Simulation summary

Task: estimate the DFT (PBEsol) result for the perovskite compound SrSnO3 ((001)-oriented film under -2% biaxial strain, space group P21/m) (remark: not checked against measurements).
Answer: lowest Γ-point optical phonon frequency (20-atom cell, no LO-TO splitting) 90 cm-1 and frequency of the hardest optical Γ mode in the 20-atom cell with no LO-TO correction 745 cm-1

Task: estimate the DFT (PBEsol) result for rutile TiO2 with 1 Sr_Ti and 1 V_O per 16-f.u. cell (space group Cm, lowest-energy configuration sampled, fully relaxed at zero pressure) (remark: not checked against measurements; the rutile cell is partly reconstructed; the rutile cell can't hold a distortion that may lower it).
Answer: lowest Γ-point optical phonon frequency (47-atom cell, no LO-TO splitting) 60 cm-1 and frequency of the hardest optical Γ mode in the 47-atom cell with no LO-TO correction 871 cm-1

Q: What does DFT (PBEsol) give for the rutile polymorph of TiO2 ((101)-oriented film strained by 25% of its lattice mismatch with IrO2, P21/c phase) (remark: not checked against measurements; its symmetry isn't settled; a negative frequency is imaginary)?
A: The lowest Γ-point optical phonon frequency (24-atom cell, no LO-TO splitting) is -14 cm-1 and the frequency of the hardest optical Γ mode in the 24-atom cell with no LO-TO correction is 798 cm-1.

Q: What does DFT (PBEsol) give for Ruddlesden-Popper Ba3Ti2O7 (stress-free, space group Fmm2) (remark: not checked against measurements)?
A: The lowest Γ-point optical phonon frequency (24-atom cell, no LO-TO splitting) is 76 cm-1 and the frequency of the hardest optical Γ mode in the 24-atom cell with no LO-TO correction is 742 cm-1.

Task: estimate the DFT (PBEsol) result for the anatase polymorph of TiO2 doped substitutionally with 2 Y (for Ti) and interstitially with 2 Li per 8 formula units (most stable ordering identified (P-1), optimized at zero stress) (remark: not checked against measurements; the anatase cell is partly reconstructed).
Answer: lowest Γ-point optical phonon frequency (26-atom cell, no LO-TO splitting) 62 cm-1 and frequency of the hardest optical Γ mode in the 26-atom cell with no LO-TO correction 846 cm-1

Q: What does DFT (PBEsol) give for Ruddlesden-Popper Sr2TiO4 with 4 Ca for Sr in 4 formula units (lowest arrangement found, stress-free, space group P-421m) (remark: not checked against measurements)?
A: The lowest Γ-point optical phonon frequency (28-atom cell, no LO-TO splitting) is 66 cm-1 and the frequency of the hardest optical Γ mode in the 28-atom cell with no LO-TO correction is 814 cm-1.

Q: What does DFT (PBEsol) give for perovskite CaTiO3 with 1 Ti replaced by Sc and 1 O by F in a supercell of 8 formula units (space group P1, fully optimized lattice, most stable atomic arrangement found) (remark: not checked against measurements)?
A: The lowest Γ-point optical phonon frequency (40-atom cell, no LO-TO splitting) is 74 cm-1 and the frequency of the hardest optical Γ mode in the 40-atom cell with no LO-TO correction is 797 cm-1.

Task: estimate the DFT (PBEsol) result for the rutile polymorph of TiO2 ((110)-oriented film under -0.5% biaxial strain, space group Imma) (remark: not checked against measurements; its symmetry isn't settled; a negative frequency is imaginary).
Answer: lowest Γ-point optical phonon frequency (24-atom cell, no LO-TO splitting) -14 cm-1 and frequency of the hardest optical Γ mode in the 24-atom cell with no LO-TO correction 803 cm-1

Q: What does DFT (PBEsol) give for the perovskite compound CaTiO3 ((001)-oriented Pm film, misfit strain um = -3%) (remark: not checked against measurements)?
A: The lowest Γ-point optical phonon frequency (20-atom cell, no LO-TO splitting) is 122 cm-1 and the frequency of the hardest optical Γ mode in the 20-atom cell with no LO-TO correction is 836 cm-1.

Q: What does DFT (PBEsol) give for rutile TiO2 with 3 Ga substituting for Ti and 1 Ga interstitial per 12 formula units (space group P1, fully optimized lattice, most stable atomic arrangement found) (remark: not checked against measurements; the rutile cell can't hold a distortion that may lower it)?
A: The lowest Γ-point optical phonon frequency (37-atom cell, no LO-TO splitting) is 71 cm-1 and the frequency of the hardest optical Γ mode in the 37-atom cell with no LO-TO correction is 792 cm-1.

Q: What does DFT (PBEsol) give for Sr2TiO4:Zr (Ruddlesden-Popper structure, 1 Zr in place of Ti per 4 f.u.) (fully relaxed, space group P4/m) (remark: not checked against measurements)?
A: The lowest Γ-point optical phonon frequency (28-atom cell, no LO-TO splitting) is 42 cm-1 and the frequency of the hardest optical Γ mode in the 28-atom cell with no LO-TO correction is 834 cm-1.

Task: estimate the DFT (PBEsol) result for a periodic (110) heterostructure of alternating SrTiO3 and CaHfO3 perovskite layers (1 and 1 cation planes in turn, stress-free, space group Ccc2) (remark: not checked against measurements).
Answer: lowest Γ-point optical phonon frequency (40-atom cell, no LO-TO splitting) 68 cm-1 and frequency of the hardest optical Γ mode in the 40-atom cell with no LO-TO correction 807 cm-1